Mg2Pb4S3Se3 [P1], Sb substituting for S (site 2 of 3), 1 in 6 | PET-OMat-S (machine-learned potential) | substitution energy 2.07 eV